DFT results

## (11-20)-oriented CoNiAl surface in P3m1, 3.9-Å-thick slab
PBEsol results
work function: 4.29 eV

## HfSnS3Se in P3m1, Cl substituting for Se, 1 in 4
PBE+D3(BJ) results
substitution energy: -0.61 eV

## (10-10)-oriented ZrN surface in P63/mmc, 8.2-Å-thick slab
LDA results
mean distance to the nearest neighbour: 2.210 Å
distance between the film's outermost nuclei: 6.830 Å
shortest distance between two atoms: 2.177 Å

## GaAlN2 in Pmn21, (100) surface, 7.9 Å film
HSE06@PBE results
electron affinity: 3.11 eV

## (100)-oriented tetragonal ZrO2 surface, 7.2-Å-thick slab
PBEsol results
theoretical band gap: 3.49 eV
expt.: bulk ZrO2 (tetragonal, P42/nmc): band gap 5.8 eV

## Ca2Ge in I4/mmm, neutral calcium monovacancy, (001)-oriented, in-plane biaxial strain of +1.5%, supercell size 24 atoms
PBE results
mean outward shift of the defect site's first shell of neighbours: 0.114 Å
largest shift of a host atom: 0.202 Å

## spinel CdCr2Se4, neutral interstitial selenium, 28-atom cell, μ_i = μ_i(pure element)
PBEsol results
defect formation energy: 1.65 eV

## (110)-oriented MnCoNi2 surface in Pmmm, 4.1-Å-thick slab
PBEsol results
remark: not the ground state
mean distance to the nearest neighbour: 2.375 Å
distance between the film's outermost nuclei: 2.358 Å
shortest distance between two atoms: 2.349 Å